At the PBE0 level, the Si-F pair (Si_{Hf}–F_{O}) in HfO4Zr [Pc, no. 7] (long-range-ordered alloy) (remark: some electrons of F_O–Si_Hf(-3) may be the host's own; some electrons of F_O–Si_Hf(-5) may be the host's own; F_O–Si_Hf(-5) may not be converged) shows a (3−/5−) thermodynamic transition level above the valence band edge of 5.90 eV.

At the r2SCAN+rVV10 with HSE06 band edges level, a Sb antisite on the Al site in AlGa2Sb3 [I-4m2, no. 119] shows a (2+/1+) thermodynamic transition level above the valence band edge of 0.33 eV, a (2+/1+) thermodynamic transition level below the conduction band edge of 0.85 eV, a (1+/0) thermodynamic transition level above the valence band edge of 0.75 eV and a (1+/0) thermodynamic transition level below the conduction band edge of 0.43 eV.

At the r2SCAN with HSE06 band edges level, a Sb dopant on a Ge site in Cu2GeHgS2Se2 [C2, no. 5] shows a (1+/0) thermodynamic transition level above the valence band edge of 0.75 eV and a (1+/0) thermodynamic transition level below the conduction band edge of 0.01 eV.

At the HSE level, the H interstitial in SSr3Te2 [I4/mmm, no. 139] shows a (1+/1−) thermodynamic transition level above the valence band edge of 1.47 eV and a (1+/1−) thermodynamic transition level below the conduction band edge of 1.03 eV.

At the r2SCAN with HSE06 band edges level, O vacancy in SrZrO3 [Pnma] (site 4c at 0.48 0.25 0.57) (remark: further charges may be stable) shows a (2+/1+) thermodynamic transition level above the valence band edge of 3.60 eV, a (2+/1+) thermodynamic transition level below the conduction band edge of 1.71 eV, a (1+/0) thermodynamic transition level above the valence band edge of 4.55 eV and a (1+/0) thermodynamic transition level below the conduction band edge of 0.76 eV.

According to HSE, a F dopant on a Se site in SeTeZn2 [P-4m2, no. 115] has a (1+/1−) thermodynamic transition level above the valence band edge of 1.57 eV and a (1+/1−) thermodynamic transition level below the conduction band edge of 0.42 eV.

At the DD-RSH-CAM level, a Sb dopant on a Sn site in ordered chalcopyrite P2SnZn shows a (1+/0) thermodynamic transition level above the valence band edge of 1.45 eV and a (1+/0) thermodynamic transition level below the conduction band edge of 0.30 eV.

At the r²SCAN level, the N-Li pair (N_{O}–Li_{Zn}) in OZn (remark: the host may rearrange around Li_Zn–N_O(+4); the host may rearrange around Li_Zn–N_O(+2)) shows a (4+/2+) thermodynamic transition level above the valence band edge of -0.60 eV.

At the HSE level, a F dopant on a S site in AgDy3GeS7 [P6_3, no. 173] (multiplicity 6, Wyckoff letter c, fractional position 0.11, 0.28, 0.94) (remark: 4f levels left out) shows a (1+/0) thermodynamic transition level above the valence band edge of 2.26 eV, a (1+/0) thermodynamic transition level below the conduction band edge of 0.67 eV, a (0/1−) thermodynamic transition level above the valence band edge of 2.33 eV and a (0/1−) thermodynamic transition level below the conduction band edge of 0.59 eV.

According to HSE, the O vacancy in CaO2Zn [Pna2_1, no. 33] (on the 4a site, fractional coordinates 0.1, 0.14, 0.45) (remark: further charges may be stable) has a (2+/1+) thermodynamic transition level above the valence band edge of 2.14 eV, a (2+/1+) thermodynamic transition level below the conduction band edge of 1.70 eV, a (1+/0) thermodynamic transition level above the valence band edge of 2.35 eV and a (1+/0) thermodynamic transition level below the conduction band edge of 1.49 eV.

At the DD-RSH-CAM level, a Bi dopant on a S site in 2H-MoS2 shows a (0/1−) thermodynamic transition level above the valence band edge of 0.26 eV and a (0/1−) thermodynamic transition level below the conduction band edge of 1.21 eV.

At the HSE level, a Ti antisite on the Sb site in O6SbScTi [P-31c, no. 163] (remark: further charges may be stable) shows a (1+/0) thermodynamic transition level above the valence band edge of 0.25 eV, a (1+/0) thermodynamic transition level below the conduction band edge of 4.18 eV, a (0/1−) thermodynamic transition level above the valence band edge of 0.86 eV and a (0/1−) thermodynamic transition level below the conduction band edge of 3.58 eV.

At the HSE level, the vacancy-N pair (V_{O}–N_{O}) in GaInO4Zn [P2/m, no. 10] (long-range-ordered alloy) (remark: the host may rearrange around N_O–v_O(+7); N_O–v_O(+7) may not be converged; N_O–v_O(+6) may not be converged) shows a (7+/6+) thermodynamic transition level above the valence band edge of 0.14 eV and a (7+/6+) thermodynamic transition level below the conduction band edge of 2.84 eV.

At the r²SCAN level, Ti vacancy in tetragonal SrTiO3 [I4/mcm] (remark: sensitive to the host's soft mode; the perfect host can distort, which the reference lacks; the host may rearrange around v_Ti(0); v_Ti can rearrange into a lower defect) shows a (0/4−) thermodynamic transition level above the valence band edge of 0.47 eV.

According to DD-RSH-CAM, a Te antisite on the Ga site in Ga2Te3 [Cc, no. 9] (on the 4a site, fractional coordinates 0.03, 0.25, 0.5) has a (3+/2+) thermodynamic transition level above the valence band edge of 0.08 eV, a (3+/2+) thermodynamic transition level below the conduction band edge of 1.41 eV, a (2+/1+) thermodynamic transition level above the valence band edge of 0.20 eV, a (2+/1+) thermodynamic transition level below the conduction band edge of 1.29 eV, a (1+/0) thermodynamic transition level above the valence band edge of 0.36 eV and a (1+/0) thermodynamic transition level below the conduction band edge of 1.13 eV.

At the r2SCAN with HSE06 band edges level, a F dopant on an O site in CaO6V2 [C2/m, no. 12] (Wyckoff site 4i, x = 0.09, y = 0, z = 0.73) shows a (1+/0) thermodynamic transition level above the valence band edge of 2.63 eV, a (1+/0) thermodynamic transition level below the conduction band edge of 1.88 eV, a (0/1−) thermodynamic transition level above the valence band edge of 4.43 eV and a (0/1−) thermodynamic transition level below the conduction band edge of 0.07 eV.